First-principles data

[r2SCAN+rVV10] PtTe1.48Se0.52 (P-3m1), random alloy: energy of mixing = 17.1 meV atom⁻¹, regular solution parameter Ω = 0.134 eV per shared site, crystal density = 9.81 g/cm^3, excess volume relative to Vegard's law = 0.1 %
[r2SCAN] Cr2GaNaO8 (C2/m), (110) facet, outermost layer half a layer of O, subsurface Cr, half a layer of O and 2 O: energy of filled surface states above the top of the valence band = 0.81 eV, mean of the two principal surface stresses (tension positive) = 0.3 N/m